DFT results

When tetragonal RhCo₃Ni₂Pt₆ (space group I4/mmm) is calculated with GGA-PBEsol, the single-crystal elastic constant C13 is 190.6 GPa, the single-crystal elastic constant C33 is 349.6 GPa, the single-crystal elastic constant C44 is 143.1 GPa, the largest local magnetic moment (spin contribution) is 1.887 Bohr magnetons, the isotropic Poisson ratio (VRH) is 0.299 and the polycrystalline longitudinal sound velocity is 5.027 km s⁻¹.